Calculated properties

We ran r²SCAN+rVV10 on tetragonal BiOBr (space group P4/nmm) and found that its Br 4p orbital occupancy per atom is 5.4 and its occupied Br 4p band centre relative to the VBM is -1.28 eV.
We ran r²SCAN+rVV10 on Ba2SrSnN (space group P4/mmm) and found that its Ba 5p orbital occupancy per atom is 5.9, its centroid of the occupied Ba 5p PDOS (EF = 0) is -13.07 eV, its Sn 5s orbital occupancy per atom is 1.7, its centroid of the occupied Sn 5s PDOS (EF = 0) is -6.07 eV, its Sn 5p orbital occupancy per atom is 4.0 and its centroid of the occupied Sn 5p PDOS (EF = 0) is -0.59 eV.